DFT results

[r2SCAN] Co3ZnAl4 (P4/mmm): main component V_zz of the EFG tensor at Zn = -1.39 ×10²¹ V/m², η of the EFG at Zn = 0.00, abs(C_Q) for Zn = 4.10 MHz, position of the highest-frequency peak in the zinc NQR spectrum = 1.23 MHz
[r2SCAN] TiTa2Cr (P4/mmm): real relative permittivity (n² − k²) at 633 nm = 1.7, imaginary part of the relative permittivity at 633 nm = 22
[r2SCAN] Sr2ZnH6 (P-3m1): main component V_zz of the EFG tensor at Sr = -0.68 ×10²¹ V/m², η of the EFG at Sr = 0.00, abs(C_Q) for Sr = 5.03 MHz, position of the highest-frequency peak in the strontium NQR spectrum = 0.839 MHz, main component V_zz of the EFG tensor at Zn = 1.37 ×10²¹ V/m², η of the EFG at Zn = 0.00
[r2SCAN] HoWO4Br (P-1): energy spacing of the two uppermost valence bands = 0.53 eV
[r²SCAN+rVV10] AgGaGeTe4 (I-4): C16 = -0.4 GPa
[r2SCAN] ZrZnAl2 (P4/mmm): plasma frequency = 5.62 eV, √⟨v_F²⟩ = 9.35 ×10⁵ m/s, λ × ρ_0 = 15.2 ×10⁻¹⁶ Ω m², minimum unscreened plasma frequency = 5.50 eV, largest principal value of ω_p = 5.85 eV, ρλ product along the best axis = 14.2 ×10⁻¹⁶ Ω m²
[r²SCAN shifted to the HSE06 gap] Sr3LaTa3O12 (R3m): optical absorption edge at 1 μm⁻¹ (direct transitions only) = 5.13 eV, calculated offset of the absorption onset above the band gap = 0.35 eV, optical absorption edge at 10 μm⁻¹ (direct transitions only) = 5.46 eV, coefficient of direct absorption for 589 nm light = 0.00 per μm, ideal solar cell efficiency for a 0.5 μm thick absorber with direct absorption only = 0.0 %
[r2SCAN] Au4Zn3Ga (I4/mmm): Fermi-level DOS projected onto Au 5d orbitals (per eV per Au atom) = 0.056, Fermi-level DOS projected onto Zn 3d orbitals (per eV per Zn atom) = 0.004, Fermi-level DOS projected onto Ga 4s orbitals (per eV per Ga atom) = 0.13, Fermi-level DOS projected onto Ga 4p orbitals (per eV per Ga atom) = 0.30